DFT results

r2SCAN+U gives Mn$_{3}$O$_{5}$ [P-1, #2] a log-log slope of magnetic moment versus volume of 0.28 and a bulk modulus −V(∂P/∂V) of 153 GPa.
r²SCAN gives CaCrH$_{5}$ [Pnma, #62] a max. atomic-sphere spin moment m$_{s}$ of 2.00 μB and a ΔE (lowest non-altermagnetic order minus lowest altermagnetic order) of -109 meV per magnetic atom.
r2SCAN+rVV10 gives C$_{6}$H$_{8}$N$_{2}$OS [P2$_{1}$/c, #14] a c-axis hole effective mass of 3.0 m₀ and a hole mass along the b-axis of 8.7 m₀.
r2SCAN+rVV10 gives Cs2Yb2BiAs [P4mm] an electron band mass of 0.41 m₀.